First-principles data

Cs2RuClBr5 (I4mm) was studied in HSE06 (remark: doubtful), where its calculated band gap equals 1.61 eV.